DFT results

- interface between molybdenum disilicide and cadmium selenide (000-1): r²SCAN interface energy 1.67 J/m²
- monoclinic Ta<sub>2</sub>Se<sub>3</sub>(10-1) grown on cubic calcium oxide (100): r2SCAN+rVV10 d<sub>min</sub> (film–substrate) 2.96 Å, interface dipole barrier 0.774 eV
- In<sub>x</sub>Ga<sub>1−x</sub>As (x = 0.6875)/In<sub>x</sub>Al<sub>1−x</sub>As (x = 0.25) heterojunction, strained to InP (001): HSE06 + spin-orbit coupling CBM of the second layer relative to the first layer 0.915 eV, VBM of the first layer relative to the second layer 0.361 eV, computed band gap E<sub>g</sub> of the first layer 0.477 eV, computed band gap E<sub>g</sub> of the second layer 1.75 eV
- tetragonal thallium indium diselenide (211)/rhombohedral RbPrSe<sub>2</sub>(10-11) stack: r2SCAN+rVV10 with HSE06 band edges (remark: 4f levels left out) VBM of the film relative to the substrate 0.664 eV, CBM of the film relative to the substrate -0.902 eV
- cubic tantalum carbide (100) grown on hexagonal ruthenium(10-10), coincidence cell 3: r2SCAN+rVV10 W<sub>sep</sub> 3.78 J/m², d<sub>min</sub> (film–substrate) 2.16 Å, contact potential V<sub>c</sub> -1.26 eV
- cubic potassium chloride (100) grown on antifluorite sodium telluride (111): r2SCAN+rVV10 W<sub>sep</sub> 0.319 J/m², d<sub>min</sub> (film–substrate) 2.73 Å, interface dipole barrier -0.439 eV
- In<sub>x</sub>Ga<sub>1−x</sub>As (x = 0.4375)/In<sub>0.25</sub>Al<sub>0.75</sub>As<sub>0.875</sub>Sb<sub>0.125</sub> heterojunction, strained to In<sub>0.375</sub>Ga<sub>0.625</sub>As (001): HSE06 + spin-orbit coupling CBM of the second layer relative to the first layer 0.782 eV, VBM of the first layer relative to the second layer 0.236 eV, computed band gap E<sub>g</sub> of the first layer 0.723 eV, computed band gap E<sub>g</sub> of the second layer 1.74 eV
- a-Al<sub>2</sub>Zr<sub>2</sub>O<sub>7</sub> deposited on 4H-SiC: dielectric-dependent PBE0 (remark: a learned potential made the glass) computed band gap of the dielectric 6.33 eV
- V3Cr (space group R-3m): r²SCAN E<sub>f</sub> 0.01 eV per atom
- interface between lanthanum and silicon(100): r²SCAN interface energy -1.81 J/m²
- cubic zinc selenide (110) grown on orthorhombic cesium lead bromide (010), coincidence cell 2: r2SCAN+rVV10 W<sub>sep</sub> 0.467 J/m², d<sub>min</sub> (film–substrate) 2.46 Å, interface dipole barrier 0.277 eV
- rhombohedral cadmium chloride (0001)/trigonal AgScSe<sub>2</sub>(10-10) stack: r2SCAN+rVV10 with HSE06 band edges VBM of the film relative to the substrate -3.10 eV, CBM of the film relative to the substrate 0.412 eV
- Fm-3m CaSe(100) on Ibam SiSe2(010): r2SCAN+rVV10 with HSE06 band edges VBM of the film relative to the substrate 1.50 eV, CBM of the film relative to the substrate 1.69 eV
- In<sub>0.125</sub>Ga<sub>0.875</sub>As<sub>0.8125</sub>P<sub>0.1875</sub>/aluminum phosphide heterojunction, strained to GaAs (001): HSE06 + spin-orbit coupling CBM of the second layer relative to the first layer -0.275 eV, VBM of the first layer relative to the second layer 0.859 eV, computed band gap E<sub>g</sub> of the first layer 1.30 eV, computed band gap E<sub>g</sub> of the second layer 1.89 eV
- cubic barium fluoride (110)/rhombohedral neodymium aluminate (10-14) stack: r2SCAN+rVV10 with HSE06 band edges (remark: 4f levels left out) VBM of the film relative to the substrate -3.08 eV, CBM of the film relative to the substrate 0.0778 eV
- In<sub>0.625</sub>Al<sub>0.25</sub>Ga<sub>0.125</sub>As/In<sub>0.1875</sub>Al<sub>0.8125</sub>As<sub>0.8125</sub>Sb<sub>0.1875</sub> heterojunction, strained to InP (001): HSE06 + spin-orbit coupling CBM of the second layer relative to the first layer 0.665 eV, VBM of the first layer relative to the second layer 0.101 eV, computed band gap E<sub>g</sub> of the first layer 0.924 eV, computed band gap E<sub>g</sub> of the second layer 1.69 eV
- α-PbO2-type SnO2 (space group Pbcn): G0W0 from r2SCAN (with r2SCAN's spin-orbit coupling added) computed direct QP gap (G₀W₀+SOC) 3.60 eV, lowest direct bandgap relative to the fundamental bandgap (one-shot GW with spin-orbit interaction) 0.00 eV
- α-Co<sub>2</sub>Si(101) contact to cubic boron arsenide (110): r2SCAN+rVV10 with HSE06 band edges (remark: this method failed a lab check: a barrier's change between two metals on one substrate) E<sub>c</sub> − E<sub>F</sub> at the interface 1.22 eV, E<sub>F</sub> − E<sub>v</sub> at the interface 0.538 eV
- P63/mmc La(0001) on Immm RbO(011): r2SCAN+rVV10 (remark: this method failed a lab check: work of separation) W<sub>sep</sub> 0.403 J/m²
- Hf<sub>4</sub>Ga<sub>2</sub>N (space group P4/mmm), (110)-oriented surface: r²SCAN E<sub>vac</sub> − E<sub>F</sub> 3.66 eV
- hexagonal carbon(0001) grown on hexagonal gallium nitride (0001)A: r2SCAN+rVV10 d<sub>min</sub> (film–substrate) 1.51 Å
- tetragonal Ba<sub>4</sub>As<sub>2</sub>O(101) grown on orthorhombic Ba<sub>2</sub>ZnAs<sub>2</sub>(010): r2SCAN+rVV10 W<sub>sep</sub> 0.702 J/m², d<sub>min</sub> (film–substrate) 3.24 Å, interface dipole barrier -0.484 eV
- cubic potassium magnesium fluoride (100) grown on rhombohedral Ba<sub>2</sub>NF(10-14): r2SCAN+rVV10 W<sub>sep</sub> 1.70 J/m², d<sub>min</sub> (film–substrate) 2.03 Å, interface dipole barrier 0.757 eV
- tetragonal scandium phosphate (100) grown on titanium dioxide (110) [P4<sub>2</sub>/mnm]: r2SCAN+rVV10 W<sub>sep</sub> 0.441 J/m², d<sub>min</sub> (film–substrate) 2.10 Å, interface dipole barrier -0.429 eV
- Sb<sub>2</sub>O<sub>3</sub> (space group R-3c): r²SCAN density ρ 4.33 g/cm³, energy relative to competing phases 98 meV per atom, cohesive energy per atom 4.03 eV per atom; vs measured: Sb2O3 (phase not stated): density = 5670 kg/m³ (293 K), cohesive energy = 4.14 eV per atom (heats of formation)
- tetragonal zinc fluoride (110)/PbFCl-type lanthanum fluorosulfide (001) stack: r2SCAN+rVV10 with HSE06 band edges VBM of the film relative to the substrate -2.79 eV, CBM of the film relative to the substrate 1.01 eV
- Mn<sub>2</sub>VAl (space group Fm-3m): r²SCAN bulk modulus B<sub>0</sub> 106 GPa
- bct indium(001) grown on scheelite-type calcium tungstate (001): r2SCAN+rVV10 d<sub>min</sub> (film–substrate) 2.70 Å, interface dipole barrier 0.205 eV
- NbS (space group P-6m2): r²SCAN magnetization M 0.00 μ_B/atom
- hexagonal carbon(0001) grown on fcc nickel(111): r2SCAN+rVV10 W<sub>sep</sub> 0.591 J/m², d<sub>min</sub> (film–substrate) 2.21 Å, contact potential V<sub>c</sub> -0.700 eV
- rhombohedral molybdenum diboride (01-12) grown on hexagonal indium nitride (0001)B, coincidence cell 3: r2SCAN+rVV10 d<sub>min</sub> (film–substrate) 1.44 Å, interface dipole barrier -1.02 eV
- Y<sub>2</sub>O<sub>2</sub>(O<sub>2</sub>) (space group P31m): r²SCAN lattice mismatch strain on Si(111) (best symmetry-preserving match) 1.5 %, minimum coincidence cell area A<sub>min</sub> on Si(111) (misfit ≤ 2%) 39 Å², misfit strain ε on Si(111) (optimal simple match with symmetry preserved) 1.5 %, misfit strain for the best simple lattice match to Si(111) 1.5 %